Computed values

r²SCAN+rVV10 gives trigonal thallium yttrium magnesium chloride TlYMgCl6 [P-31c] a calculated smallest direct band-gap energy E_g,dir of 4.68 eV and a calculated E_g^SOC of 4.44 eV. HSE06 hybrid DFT gives triclinic C6H8FeN4O3 [P-1] a calculated smallest direct band-gap energy E_g,dir of 3.20 eV and a calculated E_g^SOC of 3.17 eV. HSE06 hybrid DFT gives triclinic C10H18N8O14U [P-1] a calculated smallest direct band-gap energy E_g,dir of 3.65 eV, a calculated E_g^SOC of 3.46 eV and a calculated lowest direct bandgap including spin-orbit interaction of 3.46 eV. HSE06 hybrid DFT predicts that NpIClF [R3m] has a calculated smallest direct band-gap energy E_g,dir of 3.51 eV. HSE06 hybrid DFT gives LiBr·H2O [Cmcm] a calculated smallest direct band-gap energy E_g,dir of 5.73 eV and a calculated E_g^SOC of 5.70 eV. HSE06 hybrid DFT gives CaCu3Ga2Nb2O12 [Pn-3] a calculated smallest direct band-gap energy E_g,dir of 3.62 eV. HSE06 hybrid DFT predicts that orthorhombic barium titanium iridium oxide Ba4Ti2IrO10 [Cmce] has a calculated smallest direct band-gap energy E_g,dir of 1.59 eV. r²SCAN+rVV10 predicts that triclinic C5H5N5O2 [P-1] has a calculated smallest direct band-gap energy E_g,dir of 1.82 eV.